Calculated properties

With ωB97X-D3(BJ), we obtain for the protonolysis reaction ReF<sub>6</sub>(g) + HI(g) → ReF<sub>5</sub>I(g) + HF(g) a r(Re–I) for the bond formed in the first product of 2.56 angstrom, a Mayer bond order between the newly bonded Re and I atoms in the first product of 1.31, a charge on Re in the first product from Hirshfeld population analysis of 0.77 e, a new H–F bond length in the second product of 0.93 angstrom and a second-product Mayer bond order for the newly created H–F bond of 0.97.